First-principles data

NbW3 (space group Cmmm, #65), neutral W on the Nb site (W_Nb), 36-atom supercell, W-rich conditions; r2SCAN; ΔEf -0.17 eV
BiTe (space group P-3m1), neutral C interstitial, 36-atom cell, Bi-rich; MACE-MPA-0+D3(BJ) (machine-learned potential); ΔEf 3.80 eV
Pb3SeTe2 (space group P-3m1, #164), neutral Pb vacancy (V_Pb) (next to 3 Se and 3 Te), 24-atom simulation cell, with respect to the elemental phases; SevenNet-l3i5 (machine-learned potential); ΔEf 1.36 eV
HfTiCO (space group R3m, #160), neutral Hf vacancy (V_Hf), 28-atom simulation cell, with respect to the elemental phases; PBE (remark: doubtful: it includes the strain energy of another functional's geometry); ΔEf 2.59 eV
Sb6SeTe8 (space group P1), neutral Sb vacancy (site 1 of 6), 30-atom cell, from the pure elements; PET-OMat-S+D3(BJ) (machine-learned potential); ΔEf 1.26 eV
PbGe2SeTe2 (space group P3m1, #156), neutral Se on the Te site (Se_Te) (6-fold site), 24-atom simulation cell, with respect to the elemental phases; LDA (remark: doubtful: it includes the strain energy of another functional's geometry); ΔEf -0.02 eV
C14 HfAl2 (space group P63/mmc), neutral B interstitial, 36-atom cell, Al-rich; PBE; ΔEf 2.18 eV
WMoSi4 (space group C2/m, #12), neutral Mo on the W site (Mo_W), 36-atom simulation cell, with respect to the elemental phases; PBEsol; ΔEf -0.48 eV